First-principles data

| compound | symmetry | system | theory | remark | surface formation energy [J m⁻²] |
|---|---|---|---|---|---|
| Ag-Cu compound Ag4Cu | C2/c | (001) slab, 4.6-Å-thick slab | LDA | doubtful: it includes the strain energy of another functional's geometry | 1.4 |
| inverse perovskite Ba3SiO(001) | - | 14.8-Å-thick slab | r2SCAN | - | 0.5 |
| Mn-Co-Al compound MnCo4Al5 | P4/mmm | (110) slab, 6.0-Å-thick slab | PBEsol | - | 2.4 |
| Fe5Al4Si (iron aluminum silicide) | P4/mmm | (110) slab, 6.0-Å-thick slab | vdW-DF2 | doubtful: it includes the strain energy of another functional's geometry | 1.6 |
| IrSi | P21/c | (100) surface, 16.8 Å film | r2SCAN | - | 1.8 |
| Hf-Cu-Zn compound Hf5CuZn4 | P4/mmm | (101) slab, 9.5-Å-thick slab | vdW-DF3-opt2 | doubtful: it includes the strain energy of another functional's geometry | 2.2 |
| Ni4Zn3Ge (nickel zinc germanide) | I4/mmm | (100) slab, 7.7-Å-thick slab | HISS | doubtful: it includes the strain energy of another functional's geometry | 1.5 |
| Ni3Si4 (nickel silicide) | R-3m | (10-11) slab, 9.3-Å-thick slab | LDA | doubtful: it includes the strain energy of another functional's geometry | 1.7 |
| In2B2PAs3(010) | Cm | 3.7-Å-thick slab | r2SCAN+D3(BJ)-ATM | - | 0.3 |
| Ti2VSi6 (titanium vanadium silicide) | C222 | (001) slab, 19.4-Å-thick slab | PBEsol | - | 2.1 |
| CdSbO2Cl | P21/m | (110) surface, 9.9 Å film | CHGNet 0.3.0 (machine-learned potential) | - | 0.2 |
| L21 YPd2Sn(110) | - | 9.5-Å-thick slab | WC | - | 1.3 |
| W-Pt compound WPt12 | Im-3 | (001) slab, 11.1-Å-thick slab | MACE-MPA-0 (machine-learned potential) | - | 1.9 |
| PoGa2Se4(100) | I4/m | 3.8-Å-thick slab | r2SCAN | - | 0.4 |
| LaGa2Si2 (lanthanum gallium silicide) | P-3m1 | (10-11) slab, 13.0-Å-thick slab | PET-OMAD-S (machine-learned potential) | - | 0.8 |
| Ag2GeS2Te | Imm2 | (010) surface, 5.9 Å film | vdW-DF2 | doubtful: it includes the strain energy of another functional's geometry | 0.4 |
| Sc3As2 (scandium arsenide) | Pnma | (010) slab, 5.8-Å-thick slab | r2SCAN | - | 1.5 |
| Ti-Ag-Al compound TiAgAl2 | P4mm | (110) slab, 8.4-Å-thick slab | PET-OMat-S (machine-learned potential) | - | 1.1 |
| KNCO(11-20) | R3m | 6.2-Å-thick slab | r2SCAN | - | 0.2 |
| Fe2Pt3Ni | P4/mmm | (110) surface, 5.7 Å film | r2SCAN | - | 2.2 |
| Mg-Mn-Au compound MgMnAu2 | P4/mmm | (110) slab, 4.5-Å-thick slab | r2SCAN | - | 1.0 |
| RbLi2BiCl6 | R-3 | (11-20) surface, 9.9 Å film | LDA | doubtful: it includes the strain energy of another functional's geometry | 0.2 |
| Cd4MnS4Se(100) | I-4 | 4.6-Å-thick slab | HSE06 | - | 0.6 |
| Hf2TaNbO8 (hafnium tantalum niobium oxide) | Cmm2 | (100) slab, 10.2-Å-thick slab | r2SCAN | doubtful: a label or description may not fit the structure that was computed | 0.9 |